First-principles data

crystal & system & method & remark & result & observed \\
\hline
TiSi2(010) (Cmcm) grown on monoclinic Bi2In4S9(100) & - & r2SCAN+rVV10 & - & shortest film–substrate distance 2.26 Å; interface dipole -1.67 eV & - \\
orthorhombic Cu2MgSiSe4(010)/hexagonal ZnS(10-10) [4H polytype] heterojunction & - & r2SCAN+rVV10 with HSE06 band edges & - & VBO (Cu2MgSiSe4 relative to ZnS) 0.97 eV; CBO (Cu2MgSiSe4 relative to ZnS) -0.35 eV & - \\
Ni2B on InGaP2(001) & - & r2SCAN with HSE06 band edges & this method failed its lab check & n-SBH 0.87 eV; p-SBH 0.86 eV & - \\
B-terminated TiB2(0001)–Ce(111) interface & - & r2SCAN+rVV10 & - & W_sep 4.94 J m-2; work of adhesion W_ad (at most 2γ_metal) 2.87 J m-2; Young–Dupré contact angle 0 deg; equilibrium interfacial distance d_0 2.02 Å & - \\
triclinic Mg2V2O7(001)/tetragonal MgF2(100) heterojunction & - & r2SCAN+rVV10 with HSE06 band edges & - & VBO (Mg2V2O7 relative to MgF2) 2.73 eV; CBO (Mg2V2O7 relative to MgF2) -2.68 eV & - \\
hexagonal Hf5Si3(10-10) grown on tetragonal HfSiO4(101) & - & r2SCAN+rVV10 & - & shortest film–substrate distance 2.25 Å; interface dipole 1.75 eV & - \\
cubic Cu(111) grown on trigonal Ti6O(0001) & - & r2SCAN+rVV10 & - & W_sep 4.10 J m-2; shortest film–substrate distance 2.46 Å; Φ(Cu) − Φ(Ti6O) 0.24 eV & - \\
a-ZrO2–crystalline MoAlC2 interface, with 7 interfacial O atoms per nm² & - & r2SCAN & a learned potential made the glass & workfunction of the detached gate metal 5.316 eV & - \\
Cu/AlN(10-10) & - & r2SCAN with HSE06 band edges & this method failed its lab check & n-SBH 3.09 eV; p-SBH 2.51 eV & - \\
junction between PbTiO3 and LaScO3, pseudomorphic on NdScO3(001) & - & a dielectric-dependent hybrid + SOC & - & VBO (PbTiO3 relative to LaScO3) 1.137 eV; calculated bandgap of PbTiO3 2.327 eV; calculated bandgap of LaScO3 6.184 eV & - \\
AgNbO3/KNbO3 on KNbO3(001) & - & a dielectric-dependent hybrid + SOC & this method failed a lab check: barrier for electrons & CBO (KNbO3 relative to AgNbO3) -0.014 eV & - \\
WTe2/HfS2 heterobilayer & - & r2SCAN+rVV10 with HSE06 band edges & unreliable, as it has next to no gap; this method failed a lab check: barrier for holes & VBO (HfS2 relative to WTe2) -2.017 eV & - \\
As in place of Si at the interface of TiSi(010) on Si(110) & 1.59×10¹⁴ per cm² & HSE06 & an idealized interface; the same calculation in r2SCAN failed its lab check & change in the conduction-band Schottky barrier with dopant segregation (doped − undoped) 0.04 eV & - \\
junction between Hg0.4375Zn0.5625S0.5Se0.5 and Zn0.8125Cd0.1875Se, pseudomorphic on Zn0.8125Cd0.1875Se(001) & - & HSE06 + SOC & - & CBO (Zn0.8125Cd0.1875Se relative to Hg0.4375Zn0.5625S0.5Se0.5) 0.746 eV; VBO (Hg0.4375Zn0.5625S0.5Se0.5 relative to Zn0.8125Cd0.1875Se) -0.002 eV; calculated bandgap of Hg0.4375Zn0.5625S0.5Se0.5 1.326 eV; calculated bandgap of Zn0.8125Cd0.1875Se 2.071 eV & - \\
Au(111) on NaTaO3(120) (orthorhombic perovskite structure) & - & r2SCAN+rVV10 & - & equilibrium interfacial distance d_0 2.24 Å & - \\
cubic NiAl(110) grown on orthorhombic LaInO3(100) & - & r2SCAN+rVV10 & - & shortest film–substrate distance 1.91 Å; interface dipole 1.14 eV & - \\
LaSi/Si(001), with Y segregation & - & r2SCAN & - & energy per unit interface area 0.28 J m-2 & - \\
cubic GaAs(100)/cubic AlAs(100) heterojunction, lattice match 2 & - & r2SCAN+rVV10 with dielectric-dependent hybrid r2SCAN band edges & this method missed its lab check & CBO (GaAs relative to AlAs) -0.24 eV & the interface of GaAs with AlAs: conduction band offset 0.29 eV (AlAs's edge is the higher, 300 K) \\
tetragonal ZrSiSe(001) grown on cubic CdS(100) & - & r2SCAN+rVV10 & this method failed a lab check: work of separation & W_sep 0.32 J m-2 & - \\
La2SiO5(−101)–Ni(001) interface & - & r2SCAN+rVV10 & this method failed a lab check: a work of adhesion's change between two substrates & W_sep 1.45 J m-2; work of adhesion W_ad (at most 2γ_metal) 1.45 J m-2; Young–Dupré contact angle 120 deg & - \\
cubic Co(110) grown on rhombohedral RbSmO2(10-14) & - & r2SCAN+rVV10 & this method failed a lab check: work of separation & W_sep 1.63 J m-2 & - \\
β-Al1.25In0.5Ga0.25O3/β-Al0.25Ga1.75O3 on β-Al1.25In0.5Ga0.25O3(010) & - & a dielectric-dependent hybrid + SOC & - & CBO (β-Al0.25Ga1.75O3 relative to β-Al1.25In0.5Ga0.25O3) -0.205 eV; calculated bandgap of β-Al1.25In0.5Ga0.25O3 5.591 eV; calculated bandgap of β-Al0.25Ga1.75O3 5.199 eV & - \\
hexagonal LaZn5(11-21) grown on orthorhombic SrCaSi(100) & - & r2SCAN+rVV10 & this method failed a lab check: work of separation & W_sep 1.28 J m-2 & - \\
PtSi/β-Ga2O3(100) & - & r2SCAN & - & energy per unit interface area 0.60 J m-2 & - \\